1. GdNaGe38Se8S32 (space group P1): r²SCAN formation energy -0.28 eV/atom
2. Th3Cu2S7 (space group P1): r²SCAN volume 22.8 Å³/atom